We ran r2SCAN+rVV10 on the reaction Zn (adatom) + Al (top layer) → Zn (top layer) + Al (adatom) (incorporation of an adatom) on clean AlN(11-20) (1.07 nm² cell) and found that its average bond length between the Zn adatom and the host atoms is 2.55 Å and its mean zinc–host bond length with zinc in the outermost layer is 2.21 Å.
When a neutral Zn atom on In's site in pristine mixed-dimer-terminated InP(001)-2×4 (2.77 nm² cell) is calculated with r2SCAN+rVV10 (remark: includes a rearrangement of the surface), the mean length of the Zn atom's bonds to the host (in the second atomic layer (a fourfold site next to one cation)) is 2.35 Å.
We ran r2SCAN+rVV10 on a neutral Zn atom on Ga's site in clean GaAs(001)-(2×4)β2 (2.55 nm² cell) (remark: a carrier lies partly on the slab's underside) and found that its mean length of the Zn atom's bonds to the host (in the second atomic layer (a fourfold site)) is 2.49 Å, its mean length of the Zn atom's bonds to the host (in the second atomic layer (a threefold site)) is 2.39 Å, its mean length of the Zn atom's bonds to the host (in the fourth atomic layer) is 2.48 Å and its mean distance from zinc in the sixth atomic layer to its bonded host neighbours is 2.45 Å.